[LDA] tetragonal TiSn2O4 in No. 135, calcium incorporated on the tin sublattice, 1 out of 8 (remark: doubtful: it includes the strain energy of another functional's geometry): substitution energy = -3.37 eV
[GW (G0W0 from r2SCAN)] anti-bixbyite Mg3N2: calculated widest gap near the Fermi level = 2.897 eV, calculated gap between filled and empty levels = 2.897 eV; vs measured: band gap 2.8 eV (anti-bixbyite)